compound  space group  functional  enthalpy of formation [eV atom⁻¹]
TiNb6Mo  Cmmm  DFT (r2SCAN)  -0.02
CsNpBr4  Cmcm  r2SCAN+U  -1.98
BaSrGa2Ge2  P63/mmc  DFT (r2SCAN)  -0.64
Ca2Pt2Zn  Immm  DFT (r2SCAN)  -0.95
Mn5Rh6As  Immm  DFT (r2SCAN)  -0.49
CrNi12In3  P4/mmm  DFT (r2SCAN)  -0.03
La3Ge5  P-62c  DFT (r2SCAN)  -0.85
CaPdPtAl5  Imm2  DFT (r2SCAN)  -0.76
AgBi2RuO6  R3  DFT (r2SCAN)  -1.02
Sr2MnNbO6  I4/m  r2SCAN+U  -3.01
CsGeAsTe3  P21/m  r2SCAN+rVV10  -0.39
CeSnBr6  C2/m  r2SCAN+rVV10  -1.38
Y3Ru2Ag  P4/mmm  DFT (r2SCAN)  -0.38
Rb2BaO2  P-3m1  r2SCAN+rVV10  -1.76
TlPb2PuBr8  P2/m  r2SCAN+rVV10  -1.27
BaWS4  I41/a  r2SCAN+rVV10  -1.21
Cr3Ir5  Amm2  DFT (r2SCAN)  -0.24
LiTa6O15  Pmc21  DFT (r2SCAN)  -2.95
Sr5Ga2F16  Ccce  DFT (r2SCAN)  -3.79
Hf6Co5Pt  Cmmm  DFT (r2SCAN)  -0.51
Er2Ru3Ge5  Ibam  DFT (r2SCAN)  -0.67
Mg16Al12Ge  Cm  DFT (r2SCAN)  -0.01
EuCoN3  C2/m  DFT (r2SCAN)  -0.46
Ce2HSe2F  P-6m2  DFT (r2SCAN)  -2.44
SmFeSb3  Pbcm  DFT (r2SCAN)  -0.52
Ba2Pt6AlSi  R-3m  DFT (r2SCAN)  -0.90
K2NaPuBr6  P21/c  r2SCAN+rVV10  -1.94
HgC4N3H5Cl2  P21/m  r2SCAN+rVV10  -0.25
Ag2As2O7  Fd-3m  DFT (r2SCAN)  -0.82
Fe2Ni3Rh4  C2/m  DFT (r2SCAN)  -0.04
Ba2RhCu2  R-3m  r2SCAN+rVV10  -0.07
Ca2CrF6  P42/mnm  r2SCAN+U  -3.65